Computed values

Crystal & Space group & System & Method & Remark & Result \\
\hline
coincidence interface of W(110) with N-terminated TiN(111) & - & lattices matched 14:13 by surface cells, in-plane rotation 0.8°, TiN lattice strained to fit by 0.8% and -2.2% & RPBE & not checked against measurements; an idealized interface & work of cleavage in W, interfacial layer retained at the interface 5.84 J/m2 \\
amorphous La2O3 on amorphous HfO2 & - & Hf atom (bonded to 6 O at 2.02 to 2.35 Å; 5.0 Å into the amorphous HfO2 from the interface) in a stack & PBEsol ΔSCF on HSE06 geometries & atoms' shifts narrowly missed their lab check; one small model of the interface; the frozen core made Hf's shifts 21% too large in test molecules & ΔBE(Hf 4f) vs. the amorphous HfO$_2$ interior mean -0.25 eV; initial-state shift ΔE$_B$ of the Hf 4f level relative to its mean in the interior of the amorphous HfO$_2$ -0.30 eV; screening contribution to the Hf 4f binding energy shift relative to the average in the amorphous HfO$_2$ interior 0.05 eV \\
Si$_3$H$_8$(ads) → SiH$_3$SiH$_2$SiH$_2$(ads) + H(ads) on Si-terminated tetragonal WSi$_2$(112) & - & - & rev-vdW-DF2 & not checked against measurements & reaction energy with each species adsorbed separately -1.26 eV \\
hydrogen loss from adsorbed CH$_2$CCHC (CH$_2$CCHC* → CHCCHC* + H*) on the Ni/Si-terminated NiSi(010) slab with bulk axes b < a < c & - & - & rev-vdW-DF2 & not checked against measurements; the surface itself rearranges & reaction energy with each species adsorbed separately 0.66 eV \\
clean (110) surface of molybdenum & - & reaction [C2H5O]* + HfCl4 → Cl* + [C2H5O]HfCl3 at a full inhibitor layer of ethanol (bound by EtOH → C2H5O* + ½ H2; 5.9 per nm²), less one molecule per cell,, 10 Pa gas pressure, 1.54 nm² cell & transition-state theory on optB88-vdW//r2SCAN+rVV10 & not checked against measurements; from a constrained structure, not a true saddle; its electronic state is in doubt; the reference layer relaxed to a lower form; the top may be a constrained point on the way into the layer; with estimated vibrations & activation energy of the reaction from the adsorbed state, from the local Arrhenius slope at 250 °C 0.84 eV; log10 k$_{fwd}$ (k$_{fwd}$ in s⁻¹, adsorbed reactant) at 250 °C 4.8 \\
NiSi$_2$ (nickel disilicide) & #225 & nitrogen atoms inserted at random interstitial positions, concentration of 2.9 per 100 host sites & DFT-PBEsol & - & density of states at the Fermi level 0.28 states/(eV atom) \\
clean amorphous HfO$_2$ & - & reaction Hf(NMe2)4 → Hf(NMe2)3* + NMe2* (Hf(NMe2)4 = tetrakis(dimethylamido)hafnium), 10 Pa gas pressure, 1.19 nm² cell & transition-state theory on HSE06-D3(BJ)//r2SCAN+rVV10 & r2SCAN+rVV10 missed its lab check on sticking probabilities; one patch of a glass that a learned potential made; other bonds change too; the adsorbed molecule has a nearly broken bond & activation energy of the reaction from the adsorbed state, from the local Arrhenius slope at 250 °C 0.39 eV; log10 k$_{fwd}$ (k$_{fwd}$ in s⁻¹, adsorbed reactant) at 250 °C 9.7 \\
unpassivated Si(100) surface, p(2×2) reconstruction with buckled dimers & - & etch step (*Si)2(*SiI)SiI → the surface without it + SiI2(g) (SiI2 leaving, with its neighbour's I; once the site has reacted with 1 I2), in-plane supercell area: 1.18 nm2 & rev-vdW-DF2//r2SCAN+rVV10 & r2SCAN+rVV10 missed its lab check on desorption; for the first to leave a perfect terrace & reaction energy with the separated products as the final state 5.03 eV; desorption energy of the volatile product 2.50 eV \\
wurtzite BeO & P63mc & interstitial Mo & DD-RSH-CAM & a lower state may be missing; less sure for a partly filled d or f shell; the carriers may be the host's own; a charge may not be stable; the host's gap may be too wide; the guest may have taken a host atom's site; this method missed its lab check & (+5/+4) charge transition level above the VBM 1.69 eV; (+5/+4) charge transition level below the CBM 9.98 eV \\
layered hexagonal AlN (layers constrained to be planar) co-doped with 4.17% Hf on the cation sublattice and 4.17% C on the anion sublattice & - & zero stress, one Al$_{46}$Hf$_2$C$_2$N$_{46}$ special quasirandom structure (SQS) & DFT-PBEsol & not checked against measurements & ΔE relative to wurtzite 164.9 meV per formula unit \\
*AlI$_3$ → *AlI$_2$ + *I over Cu(111) & - & - & r2SCAN+rVV10//rev-vdW-DF2 & this method puts whole depositions too far uphill & reaction energy with each species adsorbed separately -0.01 eV \\
O site occupied by F in a stack of amorphous ZrO$_2$ between two TiN(001) contacts & - & interface #1, 2.0 Å from the electrode's outermost atomic layer, first shell of 1 Ti and 3 Zr, 8.6×10¹³/cm² & DFT-PBEsol & one site in one model; includes another atom's leaving its site & electrons donated by the defect to the electrode (Bader) 0.77; Bader partial charge of F -0.79 e \\
Si dangling bond (Si_3≡Si•) with added F near the Al$_2$O$_3$/Si(001) interface & - & top interface Al$_2$O$_3$/Si(001), no. 1, 0.9 Å on the Si side & DFT-HSE06 & one site in one model; the site was built around H, so may be tight; a lower structure may be missing; the passivant also bonds to other atoms; not checked against measurements & fluorine binding energy (positive when bound, relative to the free atom) for a charge-conserving reaction at q = 0 5.25 eV; binding energy relative to an isolated F atom with the Fermi level at the Si valence band maximum (positive = bound) 5.20 eV; BE relative to gas-phase atomic F (E$_F$ = (E$_C$ + E$_V$)/2 of Si, positive = favorable binding) 5.25 eV; dissociation energy to release a free F atom with the Fermi level at the CBM of Si (positive if bound) 4.72 eV \\
α-cristobalite SiO2(101) with 4.9 single silanols per nm² & - & adsorbed product of the step O-H* + HfI4 → O-HfI3* + HI, coverage 0.61 per nm² & r2SCAN on r2SCAN+rVV10 geometries & the product may have lower forms & adsorption-induced vacuum level shift ΔE$_{vac}$ (relative to the surface without adsorbate) 0.36 eV \\
F-adsorbed Ru(0001) (θ = 4.0 F/nm², initially adsorbate-free surface) & - & reaction 1/2 F2(g) → F(surface), in-plane supercell area: 0.76 nm2 & rev-vdW-DF2//r2SCAN+rVV10 & r2SCAN+rVV10 missed its lab check & mean reaction energy between zero coverage and this coverage -3.09 eV; mean reaction energy between 1.3 nm⁻² and this coverage -3.09 eV \\
gas-phase ligand exchange AlH(CH3)2 + AlH3 → AlH2(CH3) + AlH2(CH3) & - & - & ωB97X-D3(BJ) & - & interatomic distance R(Al-H) of the newly created bond in the product 1.59 Å; Mayer bond index for the Al-H bond formed in the product 0.95; interatomic distance R(Al-C) of the newly created bond in the product 1.95 Å; Mayer bond index for the Al-C bond formed in the product 1.07; Hirshfeld charge on Al in the product 0.52 e \\